Calculated properties

According to LAK on r²SCAN geometries, an O atom (bonded to 1 Ga and 3 Zn; 3.78 Å from the defect) at an O vacancy holding two H (charge +2; as one H on metal and a hydroxyl; the missing O was bonded to 1 Ga and 3 Zn; nearest metals Ga at 1.7 Å, Zn at 2.1 Å, Zn at 2.3 Å, Zn at 2.9 Å and Ga at 3.4 Å) in Ga-Zn-O in the amorphous phase (Ga:Zn at. ratio 1:2) (remark: such values missed their lab check; a learned potential made the glass) has a quadrupole coupling C_Q of ¹⁷O of 2.57 MHz.
At the rev-vdW-DF2 level, CHCCHCCHO* + O* -> CHCCHCCO* + OH* on Rh (100) (remark: not checked against measurements) shows a reaction energy (each species adsorbed separately) of -0.02 eV.
According to r²SCAN, magnesium-doped silicon (Fd-3m) with a substitutional dopant concentration of 7.7×10²⁰ cm⁻³ (1.56 at.%) (periodic dopant array, charge state q = 0, cell fixed to the undoped r2SCAN lattice, local symmetry -43m) (remark: not checked against measurements) has a mean nearest-neighbor distance of Mg of 2.550 Å, a displacement of Mg from the lattice site of 0.00 Å, a magnetic moment per dopant of 1.5 μB and a mean nearest-neighbor distance of the replaced atom in the undoped host of 2.357 Å.
According to HSE06, F replacing N complexed with As replacing N (F_N–As_N) in hexagonal GaN (total magnetic moment 1 μB for q = +1 and 0 μB for q = 0) (remark: one charge is never the lowest (negative U); from an extrapolated curve; such barriers missed their lab check, and real ones can be far lower) has a classical capture barrier from the configuration-coordinate curves (hole capture at charge 0) of 0.42 eV.
At the rev-vdW-DF2 level, the band of the N-C stretch of CH3 bonded to N (mixed with the N-C stretch of CH2 bonded to C and N; C-C stretch of CH3 bonded to C; the 2nd highest in wavenumber of 3 such; 2 modes per cell) at the reacting site after the step O-H* + Hf(NEtMe)4 → O-Hf(NEtMe)3* + HNEtMe on amorphous SiO2 with 4.1 OH per nm² (1.5 nm² cell) (remark: such values missed their lab check in r2SCAN+rVV10; one small patch, and a learned potential made the glass; the product may have lower forms) shows a harmonic wavenumber (intensity-weighted mean) of 1106 cm-1.
According to rev-vdW-DF2, an ordered monolayer of C6H6O (R-OH → RO* + H*, R = phenyl, H* on a surface anion) on bare hexagonal La2O3(0001) (remark: this kind of calculation missed its lab check; at one density or more, includes a rearrangement of the surface) has a packing density with the lowest energy per molecule (out of 2.99, 3.74 and 4.99) of 3.74 molecules/nm².
At the rev-vdW-DF2 level, the reaction AlCpI2* → AlI2* + (Cp)* on Al/Cu-terminated θ-CuAl2(101) shows a Al-C distance in the transition state (breaking bond) of 3.62 Å, a magnitude of the transition state's imaginary frequency (rigid slab) of 33 cm-1, a net Bader charge on the adsorbate in the transition state of -0.62 e and a zero-point correction to the forward barrier of -0.02 eV.
According to r²SCAN, interstitial H near the interface of GeO2 on Ge(001) (0.3 Å into the amorphous GeO2 from interface 2, bonded to 1 O at charge +1, bonded to 1 Ge at charge -1, Fermi level at the VBM of Ge, against H2 molecules) (remark: one site in one model; its rebonding leaves an atom further out short of a bond; not checked against measurements) has a formation energy (charge 0) of 1.05 eV and a formation energy (charge -1) of 1.21 eV.
At the HSE06 ΔSCF on r²SCAN+rVV10 geometries level, a C atom (bonded to O and W; one of 6 alike) of intact adsorbed W(CO)6 on fluorinated (1̄11) face of monoclinic-phase HfO₂ carrying 18.3 fluorine atoms per square nanometer (surface coverage 0.76 nm⁻²) (remark: its lab check passed, but had no case like this; the surface is metastable, as it has a lower form; a bond of the surface opens) shows a core-level C 1s binding energy (from the vacuum level of the adsorbate-free surface, calibrated to one measured line) of 293.66 eV.
According to RPBE, a substitutional N atom complexed with a substitutional N atom (N_Ge–N_Ge) in diamond-cubic Ge (at the measured lattice, charge 0, D3d symmetry, local vibrational mode: the 2nd highest of 3, shared by the defect's N and N, 2-fold degenerate) (remark: the cell may be too small) has a harmonic wavenumber (64-site cell, one k-point) of 569 cm-1.
At the r²SCAN+rVV10 level, a C atom (bonded to 3 H and C) of intact adsorbed EtCOOH on bare (1̄11) surface of monoclinic ZrO₂ (surface coverage 0.75 nm⁻²) (remark: at best metastable, as a reacted form is lower; a bond of the surface opens) shows a bond length C-H of 1.09 Å, a bond length C-C of 1.52 Å and a height above the adsorbate-free surface's top heavy atom of 2.8 Å.
At the harmonic transition-state theory on RPBE//rev-vdW-DF2 level, the surface reaction SiH₃CH₃* → SiH₂CH₃* + H* on silicon-terminated NiSi₂(111) precovered with 1.7 PF₃/nm² (supercell area of 1.15 nm²) (remark: the reactant is unbound in this method, so this means little) shows a log10 of the forward rate constant in s⁻¹ (200 °C) of 0.4, a log10 of the forward rate constant in s⁻¹ (300 °C) of 2.3 and a log10 of the forward rate constant in s⁻¹ (400 °C) of 3.6.